{"compound": "ZnInGaO4", "space_group": "R3m", "system": "Er on In's site, ordered model, neutral, 1e20 defects/cm³, averaged over directions", "method": "HSE06 (partly with r2SCAN force constants) + T-matrix and Boltzmann transport", "remark": "the same calculation in r2SCAN missed its lab check; the real, disordered material conducts heat much less well; probably a little high, from the phonon mesh", "relative lowering of the 300 K lattice thermal conductivity [%]": 11, "added lattice thermal resistivity Δ(1/κL) at 300 K [m K/kW]": 4.9}